r2SCAN predicts that Rh2Ge (space group Pnma) has a Drude plasma frequency in the a direction of 2.8 eV, a Drude plasma frequency along b of 2.8 eV and a c-axis plasma frequency of 3.3 eV. PBEsol+SOC predicts that Hf₅MnZn₄ (space group P4/mmm) has an intraband plasma frequency Ω_p of 2.2 eV, a v_F,rms of 0.32 ×10⁶ m/s, a Fermi-level density of states g(E_F) summed over spin of 0.29 per eV per atom, a λ_e-ph of 0.18, an electron–phonon transport coupling constant λ_tr of 0.18 and a median phonon energy weighted by α_tr²F(ω)/ω of 14 meV. r2SCAN predicts that ScMgPd₂ (space group P4/mmm) has an intraband plasma frequency Ω_p of 6.2 eV, a v_F,rms of 0.78 ×10⁶ m/s, a logarithmic average phonon frequency ω_log of 11 meV, an Allen–Dynes root-mean-square phonon frequency ω_2 of 16 meV, an electron-phonon coupling constant λ times mean square phonon energy of 63 meV² and an energy below which phonons contribute 50% of the EPC constant λ of 11 meV. PBEsol+SOC gives Ta₄C₃ (space group R3m) a Drude plasma frequency in the a direction of 2.1 eV and a c-axis plasma frequency of 1.8 eV. r2SCAN gives In2BiTe (space group R-3m) a Drude plasma frequency in the a direction of 5.9 eV and a c-axis plasma frequency of 5.9 eV. r2SCAN gives MoNi₃ (space group Pmmn) an intraband plasma frequency Ω_p of 3.9 eV, a v_F,rms of 0.29 ×10⁶ m/s, a logarithmic average phonon frequency ω_log of 22 meV, an Allen–Dynes root-mean-square phonon frequency ω_2 of 24 meV, an electron-phonon coupling constant λ times mean square phonon energy of 190 meV² and an energy below which phonons contribute 50% of the EPC constant λ of 23 meV. r2SCAN gives PtAg₇ (space group Fm3̄m) an intraband plasma frequency Ω_p of 6.4 eV, a v_F,rms of 1.14 ×10⁶ m/s, a Fermi-level density of states g(E_F) summed over spin of 0.20 per eV per atom, a λ_e-ph of 0.10, an electron–phonon transport coupling constant λ_tr of 0.09 and a median phonon energy weighted by α_tr²F(ω)/ω of 13 meV. PBEsol+SOC predicts that MgZn2-type ThTc₂ has an intraband plasma frequency Ω_p of 3.5 eV, a v_F,rms of 0.33 ×10⁶ m/s, a Fermi-level density of states g(E_F) summed over spin of 0.80 per eV per atom, a λ_e-ph of 0.66, an electron–phonon transport coupling constant λ_tr of 0.65 and a median phonon energy weighted by α_tr²F(ω)/ω of 11 meV. r2SCAN predicts that BaZn₂ (space group C2/c) has an intraband plasma frequency Ω_p of 3.5 eV, a v_F,rms of 0.50 ×10⁶ m/s, a logarithmic average phonon frequency ω_log of 6.3 meV, an Allen–Dynes root-mean-square phonon frequency ω_2 of 8.7 meV, an electron-phonon coupling constant λ times mean square phonon energy of 56 meV² and an energy below which phonons contribute 50% of the EPC constant λ of 6.2 meV. PBEsol+SOC predicts that SrPt₃P (space group P4/nmm) has an intraband plasma frequency Ω_p of 3.4 eV, a v_F,rms of 0.42 ×10⁶ m/s, a logarithmic average phonon frequency ω_log of 7.2 meV, an Allen–Dynes root-mean-square phonon frequency ω_2 of 11 meV, an electron-phonon coupling constant λ times mean square phonon energy of 150 meV² and an energy below which phonons contribute 50% of the EPC constant λ of 5.8 meV. r2SCAN predicts that ZrNi₄P₂ (space group P4₂/mnm) has an intraband plasma frequency Ω_p of 3.4 eV, a v_F,rms of 0.24 ×10⁶ m/s, a Fermi-level density of states g(E_F) summed over spin of 0.88 per eV per atom, a λ_e-ph of 0.42, an electron–phonon transport coupling constant λ_tr of 0.45 and a median phonon energy weighted by α_tr²F(ω)/ω of 21 meV. r2SCAN predicts that V₅RhSi₂ (space group P4̄m2) has an intraband plasma frequency Ω_p of 3.9 eV, a v_F,rms of 0.33 ×10⁶ m/s, a Fermi-level density of states g(E_F) summed over spin of 0.69 per eV per atom, a λ_e-ph of 0.57, an electron–phonon transport coupling constant λ_tr of 0.59 and a median phonon energy weighted by α_tr²F(ω)/ω of 29 meV. r2SCAN predicts that Ti₂CdC MAX phase has an intraband plasma frequency Ω_p of 4.2 eV, a v_F,rms of 0.48 ×10⁶ m/s, a Fermi-level density of states g(E_F) summed over spin of 0.43 per eV per atom, a λ_e-ph of 0.23, an electron–phonon transport coupling constant λ_tr of 0.27 and a median phonon energy weighted by α_tr²F(ω)/ω of 25 meV. r2SCAN gives Er2MgGe2 (space group P4/mbm) an intraband plasma frequency Ω_p of 2.8 eV, a v_F,rms of 0.53 ×10⁶ m/s, a Fermi-level density of states g(E_F) summed over spin of 0.23 per eV per atom, a λ_e-ph of 0.20, an electron–phonon transport coupling constant λ_tr of 0.22 and a median phonon energy weighted by α_tr²F(ω)/ω of 16 meV. r2SCAN predicts that Ba₂Sb (space group I4/mmm) has an intraband plasma frequency Ω_p of 1.9 eV, a v_F,rms of 0.38 ×10⁶ m/s, a Fermi-level density of states g(E_F) summed over spin of 0.43 per eV per atom, a λ_e-ph of 0.37, an electron–phonon transport coupling constant λ_tr of 0.42 and a median phonon energy weighted by α_tr²F(ω)/ω of 5.5 meV. PBEsol gives Co2FeAl (space group P4/mmm) an ω_p for majority-spin electrons of 4.5 eV, a majority-spin electronic density of states N_↑(E_F) of 0.19 per eV per atom, an electron-phonon coupling strength in the majority-spin channel of 0.13, a transport EPC parameter in the majority spin channel of 0.13, a ħω_p (minority spin) of 1.6 eV and a N(E_F) for minority spin of 0.069 per eV per atom. r2SCAN gives Ho2NiSn6 (space group Cmmm) an intraband plasma frequency Ω_p of 4.6 eV, a v_F,rms of 0.79 ×10⁶ m/s, a logarithmic average phonon frequency ω_log of 12 meV, an Allen–Dynes root-mean-square phonon frequency ω_2 of 14 meV, an electron-phonon coupling constant λ times mean square phonon energy of 58 meV² and an energy below which phonons contribute 50% of the EPC constant λ of 13 meV. r2SCAN predicts that ScRu₆P₄ (space group P6̄m2) has an intraband plasma frequency Ω_p of 3.1 eV, a v_F,rms of 0.35 ×10⁶ m/s, a Fermi-level density of states g(E_F) summed over spin of 0.41 per eV per atom, a λ_e-ph of 0.45, an electron–phonon transport coupling constant λ_tr of 0.45 and a median phonon energy weighted by α_tr²F(ω)/ω of 20 meV. r2SCAN gives antiperovskite Sc₃InN (space group Pm3̄m) an intraband plasma frequency Ω_p of 3.0 eV, a v_F,rms of 0.36 ×10⁶ m/s, a logarithmic average phonon frequency ω_log of 30 meV, an Allen–Dynes root-mean-square phonon frequency ω_2 of 35 meV, an electron-phonon coupling constant λ times mean square phonon energy of 210 meV² and an energy below which phonons contribute 50% of the EPC constant λ of 29 meV. r2SCAN gives NaTl-type LiGa an intraband plasma frequency Ω_p of 2.0 eV, a v_F,rms of 0.45 ×10⁶ m/s, a logarithmic average phonon frequency ω_log of 14 meV, an Allen–Dynes root-mean-square phonon frequency ω_2 of 21 meV, an electron-phonon coupling constant λ times mean square phonon energy of 100 meV² and an energy below which phonons contribute 50% of the EPC constant λ of 19 meV. r2SCAN gives rutile-type iridium dioxide an intraband plasma frequency Ω_p of 3.9 eV, a v_F,rms of 0.37 ×10⁶ m/s, a Fermi-level density of states g(E_F) summed over spin of 0.47 per eV per atom, a λ_e-ph of 0.17, an electron–phonon transport coupling constant λ_tr of 0.18 and a median phonon energy weighted by α_tr²F(ω)/ω of 71 meV. PBEsol+SOC predicts that Li2AgSn2 (space group I41/amd) has an intraband plasma frequency Ω_p of 4.3 eV, a v_F,rms of 0.78 ×10⁶ m/s, a Fermi-level density of states g(E_F) summed over spin of 0.25 per eV per atom, a λ_e-ph of 0.31, an electron–phonon transport coupling constant λ_tr of 0.29 and a median phonon energy weighted by α_tr²F(ω)/ω of 15 meV. r2SCAN gives YIrAl₅ (space group P4/mmm) a Drude plasma frequency in the a direction of 5.3 eV and a c-axis plasma frequency of 3.3 eV. PBEsol+SOC predicts that BaIr₂In₉ (space group P6/mmm) has an intraband plasma frequency Ω_p of 2.5 eV, a v_F,rms of 0.61 ×10⁶ m/s, a Fermi-level density of states g(E_F) summed over spin of 0.16 per eV per atom, a λ_e-ph of 0.21, an electron–phonon transport coupling constant λ_tr of 0.22 and a median phonon energy weighted by α_tr²F(ω)/ω of 7.7 meV. PBEsol+SOC gives NiPo (space group P63/mmc) an intraband plasma frequency Ω_p of 4.8 eV, a v_F,rms of 0.48 ×10⁶ m/s, a Fermi-level density of states g(E_F) summed over spin of 0.73 per eV per atom, a λ_e-ph of 0.43, an electron–phonon transport coupling constant λ_tr of 0.44 and a median phonon energy weighted by α_tr²F(ω)/ω of 12 meV. r2SCAN predicts that SmPdIn (space group P6̄2m) has an intraband plasma frequency Ω_p of 3.5 eV, a v_F,rms of 0.29 ×10⁶ m/s, a logarithmic average phonon frequency ω_log of 9.7 meV, an Allen–Dynes root-mean-square phonon frequency ω_2 of 11 meV, an electron-phonon coupling constant λ times mean square phonon energy of 140 meV² and an energy below which phonons contribute 50% of the EPC constant λ of 10 meV. r2SCAN predicts that CoSn-type NiIn has a Drude plasma frequency in the a direction of 3.0 eV and a c-axis plasma frequency of 7.9 eV. r2SCAN predicts that hcp rhenium (space group P6₃/mmc) has an intraband plasma frequency Ω_p of 7.7 eV, a v_F,rms of 0.69 ×10⁶ m/s, a logarithmic average phonon frequency ω_log of 14 meV, an Allen–Dynes root-mean-square phonon frequency ω_2 of 16 meV, an electron-phonon coupling constant λ times mean square phonon energy of 200 meV² and an energy below which phonons contribute 50% of the EPC constant λ of 14 meV. r2SCAN predicts that Li₂CdSn (space group Fm3̄m) has an intraband plasma frequency Ω_p of 6.5 eV, a v_F,rms of 1.04 ×10⁶ m/s, a logarithmic average phonon frequency ω_log of 6.0 meV, an Allen–Dynes root-mean-square phonon frequency ω_2 of 14 meV, an electron-phonon coupling constant λ times mean square phonon energy of 180 meV² and an energy below which phonons contribute 50% of the EPC constant λ of 5.7 meV. r2SCAN predicts that δ-Ni₅Ga₃ has a Drude plasma frequency in the a direction of 4.5 eV, a Drude plasma frequency along b of 3.7 eV and a c-axis plasma frequency of 4.0 eV. r2SCAN predicts that SmZn₂ (space group Imma) has an intraband plasma frequency Ω_p of 3.9 eV, a v_F,rms of 0.39 ×10⁶ m/s, a logarithmic average phonon frequency ω_log of 10 meV, an Allen–Dynes root-mean-square phonon frequency ω_2 of 12 meV, an electron-phonon coupling constant λ times mean square phonon energy of 110 meV² and an energy below which phonons contribute 50% of the EPC constant λ of 11 meV. r2SCAN predicts that HfZnGaAl (space group Pmmm) has a Drude plasma frequency in the a direction of 6.2 eV, a Drude plasma frequency along b of 5.9 eV and a c-axis plasma frequency of 5.9 eV.